Simulation summary

optB88-vdW//rev-vdW-DF2 run on surface reaction Al(CH3)3F_ads → Al(CH3)2F_ads + CH3_ads on Al3Ti(110), Al termination (remark: the same calculation in rev-vdW-DF2 missed its lab check) finished: energy barrier for the surface reaction from the adsorbed initial state = 0.25 eV
r2SCAN+rVV10//rev-vdW-DF2 run on CH3OH* → CH2OH* + H* on Rh(111) already carrying 9.9 × 10¹⁴ CO/cm², lateral cell area: 1.01 nm² (remark: the same calculation in rev-vdW-DF2 missed its lab check on clean surfaces' barriers; the barrier may be too high, as the path starts above the reactants' lowest state; the slab's lower magnetic state isn't used) finished: energy barrier for the surface reaction from the adsorbed initial state = 1.04 eV, reverse activation barrier from the separately adsorbed products = 0.49 eV, coverage-induced shift of the transition-state energy from its clean-surface value, both relative to the gas phase = 0.23 eV
rev-vdW-DF2 run on the reaction MoO(OH)Br2* → MoO2Br2* + H* on Mo(110) (remark: this method missed its lab check) finished: energy barrier for the surface reaction from the adsorbed initial state = 0.49 eV
RPBE//rev-vdW-DF2 run on the reaction HI* → H* + I* on Al/Ni-terminated NiAl(110) precovered with 4.3 I per nm², 0.94 nm² cell (remark: the reactant is unbound in this method, so this means little) finished: energy barrier for the surface reaction from the adsorbed initial state = 0.25 eV
r2SCAN+rVV10//rev-vdW-DF2 run on (CH3)3CNH(ads) → CH3C(CH3)NH(ads) + CH3(ads) on mixed-terminated (N/Ti) TiN(100) (remark: the same calculation in rev-vdW-DF2 missed its lab check) finished: energy barrier for the surface reaction from the adsorbed initial state = 1.60 eV
rev-vdW-DF2 run on decomposition of surface-bound CH into carbon and H adatoms on Ir(111) (remark: this method missed its lab check) finished: energy barrier for the surface reaction from the adsorbed initial state = 1.10 eV
rev-vdW-DF2 run on Al(CH3)3(ads) → Al(CH3)2(ads) + CH3(ads) on mixed-terminated (Al/Co) CoAl(110) (remark: this method missed its lab check; it probably has a faster way to split; DFT didn't follow the whole path) finished: energy barrier for the surface reaction from the adsorbed initial state = 0.06 eV, apparent activation barrier, referenced to the gas-phase reactant = -1.27 eV
RPBE//rev-vdW-DF2 run on surface reaction CH3CH_ads → CH3_ads + CH_ads over Ru(0001) finished: energy barrier for the surface reaction from the adsorbed initial state = 1.02 eV
r2SCAN+rVV10//rev-vdW-DF2 run on breakup of adsorbed Al(N(CH3)2)F into surface-bound AlF and N(CH3)2 fragments on the Al/Rh-terminated (110) face of RhAl (remark: the same calculation in rev-vdW-DF2 missed its lab check) finished: energy barrier for the surface reaction from the adsorbed initial state = 0.59 eV
r2SCAN+rVV10//rev-vdW-DF2 run on the reaction CNH* → CN* + H* on Co(0001) (remark: the same calculation in rev-vdW-DF2 missed its lab check) finished: energy barrier for the surface reaction from the adsorbed initial state = 0.54 eV
RPBE//rev-vdW-DF2 run on the reaction CHNH* → CH* + NH* on Ni/Si-terminated NiSi(010) (axes b < a < c) finished: energy barrier for the surface reaction from the adsorbed initial state = 1.36 eV
RPBE//rev-vdW-DF2 run on reaction CO* → C* + O* on Ru/Si-terminated CsCl-type RuSi(110) (remark: a much lower path may exist) finished: energy barrier for the surface reaction from the adsorbed initial state = 3.33 eV, apparent activation barrier, referenced to the gas-phase reactant = 1.93 eV